compound, space group, system, observed, method, remark, result
CdPo, F-43m, -, -, r²SCAN+rVV10, -, formation energy -0.31 eV per atom
LiBeP (21-30), P6₃mc, -, -, r²SCAN+rVV10, perhaps lowered by a distortion, surface energy 0.87 J/m²
KLi3Lu4Si4O16, P1, -, -, r²SCANh, -, calculated band gap 5.92 eV
CoAlO₃ (11-20), R3c, no spin, -, r2SCAN, -, ionization energy 6.19 eV
HfTa₂N (110), P4/nmm, -, -, r2SCAN, -, work function 4.03 eV
HfO2, Pca21, -, "HfO2 (monoclinic, P21/c): band gap 5.7 eV", HSE06 with spin-orbit coupling, -, spin splitting at the conduction edge in HSE06 77 meV; band gap with spin-orbit coupling in HSE06 6.04 eV; share of the valence edge's spins on one axis in HSE06 100 %; spin splitting at the valence edge in HSE06 0.000 meV; linear coefficient of the valence edge's spin splitting in HSE06 0.09 eV Å; excess of the least direct gap over the band gap with spin-orbit coupling in HSE06 0.33 eV
KNaNi₂O₄, P1, -, -, HSE06, -, largest atomic moment 0.83 μB; magnetisation 0.00 T; lead of parallel spins over the best other order -14 meV per magnetic atom
VB₂, I4₁/amd, -, -, r2SCAN, -, resistivity at 300 K of a square wire 8 nm wide in r2SCAN 20.7 μΩ cm
Be₆Si₅O₁₂, I-43m, -, -, PBEsol, -, bulk modulus 166 GPa
V₃Mo₃C₅, Cm, -, -, r2SCAN, -, shear modulus 162 GPa; Young's modulus 401 GPa
BaTiO(BO₃)F, P6₃, -, -, DD-r²SCANH with spin-orbit coupling, -, excess of the least direct gap over the band gap by DD-r2SCANH 0.03 eV
Nd2MgO3, Immm, spin-orbit: if heavy, -, linear response in r²SCAN, -, "electron-phonon coupling λ in r2SCAN, with any correction for spin-orbit coupling 0.32"
Zn₃SiAs₂Se₂, P-4m2, -, -, HSE06, -, calculated band gap 1.33 eV
Cd₄Te₃Se, Pmm2, -, -, r²SCAN+rVV10, -, bulk modulus 45 GPa
C14 MoBe2, P63/mmc, -, -, PBEsol, -, bulk modulus 207 GPa
Mg₄CuAg₃Sb₄, I-4m2, -, -, r2SCAN, -, bulk modulus 65 GPa